DFT results

Calculations on an As atom occupying a S lattice site (site 2 of 4) in Sn3HfS8 in P2/m (x_As = 12.5%) with HSE06 yield a computed gap between filled and empty levels of 0.000 eV.

With HSEsol, we obtain for an atomically thin sheet of W2S3Se in Pmc21 (1 monolayer) a computed band gap of 2.38 eV.

Calculations on the (010) surface of monoclinic Ga2S3 in Cc (12.8 Å film) with PBEsol yield a surface energy of 0.52 J/m2.

With PBE, we obtain for the (010) surface of NiPtW in Imm2 (t_film = 3.8 Å) a surface energy of 2.87 J/m2.

With PBEsol, we obtain for the neutral Ta vacancy in Ta2TiGe2Si4 in C2 (27-atom simulation cell) a density of states within about 0.4 eV of the Fermi level of 0.345 states/eV per atom.

With r²SCAN, we obtain for the (110) surface of HgCdTe2 in Pmc21 (t_film = 8.0 Å) an ionization potential of 5.34 eV.

With PET-OMat-S+D3(BJ) (machine-learned potential), we obtain for Na2H6SnO6 in R-3 a volume of 9.5 Å³/atom.

With PBEsol, we obtain for the neutral Sr vacancy in cubic perovskite strontium metasilicate (40-atom supercell, elemental reference states) a formation energy of 8.28 eV.

Calculations on the (11-20) surface of LiAgF2 in P63/mmc (7.3 Å film) with PBEsol yield an electron affinity of 4.46 eV.

With rev-vdW-DF2, we obtain for Pt5S3Se7 in P3m1 a density of states within about 0.4 eV of the Fermi level of 0.272 states/eV per atom.

With PBE, we obtain for a neutral Nb vacancy in Nb2AlC MAX phase in P63/mmc (32-atom cell) a density of states within about 0.4 eV of the Fermi level of 0.402 states/eV per atom.

With PBE, we obtain for Sb substituting for Te (site 4 of 5) in Zn6SeTe5 in P3m1 (20% Sb) a computed gap between filled and empty levels of 0.000 eV.

Calculations on a Pb atom occupying an As lattice site in CuAgMg2As2 in P-4m2 (on 1 of 8 sublattice sites) with PBE yield a lattice constant a of 4.100 Å, a lattice constant c of 6.691 Å, a mean distance from the doped site to its 9 nearest neighbours of 2.917 Å and a change in volume per atom of 2.882 %.

With PBE+D3(BJ), we obtain for the neutral Se vacancy (site 1 of 2) in gallium monoselenide in P-6m2 (Ga-rich limit, 32-atom supercell) a formation energy of 1.79 eV.

Calculations on a neutral native As interstitial in AlGa4As5 in Cm (30-atom simulation cell) with PBE yield a largest shift of a host atom of 1.261 Å.

Calculations on the neutral Ti vacancy in a sheet of titanium trisulphide (32-atom simulation cell) with r²SCAN yield a height between the outermost atoms of 6.037 Å, a mean outward shift of the defect site's first shell of neighbours of 0.331 Å and a largest shift of a host atom of 0.724 Å.